DFT results

(0001)-oriented alpha-quartz silicon dioxide surface, 9.1 Å film
functional: GGA-PBEsol
electron affinity χ: 4.69 eV
measured: SiO2 (amorphous): electron affinity 0.9 eV (300 K, approximate)

(101̄0)-oriented hexagonal diamond silicon surface, 16.6 Å film, hydrogen-capped
functional: GGA-PBE
electron affinity χ: 3.69 eV

cubic SrF2 (Fm-3m), (111) surface, 13.3 Å film
functional: PW91
electron affinity χ: 0.66 eV

(1 1 0)-oriented zinc-blende aluminium phosphide surface, 13.6 Å film
functional: GGA-PBEsol
electron affinity χ: 4.72 eV

SnGeS2 (Pmc21), sheet, 2 layers
functional: HSE06@PBE
remark: doubtful
electron affinity χ: 2.96 eV

CdI2-type tin(IV) selenide, nanosheet, 2 layers
functional: PBE+D3
electron affinity χ: 5.31 eV
measured: SnSe2 (P-3m1): electron affinity 5.18 eV (n-type)

CsCl-type RbI (Pm-3m), (110) surface, 18.5 Å film
functional: HSE
electron affinity χ: 1.41 eV
measured: RbI (Fm-3m): electron affinity 1.2 eV

(1 1 0)-oriented CsF₆GeRb surface (F4̄3m), 6.4 Å film
functional: HSE06@PBE
electron affinity χ: 1.64 eV

3R-MoSSe (R3m), sheet, 1 layer
functional: HSE
remark: doubtful
electron affinity χ: 3.44 eV

(0 1 0)-oriented C₄PdPtRb₄ surface (C2/m), 10.7 Å film
functional: r²SCAN
electron affinity χ: 0.95 eV

ordered GaTe₀.₅Se₀.₅, neutral gallium on the selenium site (GaSe) in a sheet, 36-atom cell
functional: HSEsol
remark: doubtful: the step to a band edge, which was taken from another method's bands, may not hold here
electron affinity χ: 4.94 eV

(1 1 0)-oriented AsPdSe surface (P2₁3), 4.3 Å film
functional: r²SCAN
electron affinity χ: 4.89 eV